Simulation summary

* NdZr3Ta2 in P21/m: r2SCAN atomic volume 24 Å3/atom
* Co2PdY2 in I4/mmm, No. 139: PBEsol ρ_calc 7.25 g cm⁻³, E_compound − E_competing phases 271 meV per atom, density of states at the Fermi level 0.84 per eV per atom
* Bi5Ga2Ge3 in P1, No. 1: r2SCAN+rVV10 atomic volume 29 Å3/atom
* La2NbO4 in I4/m: r2SCAN+rVV10 calculated Eg 0.6 eV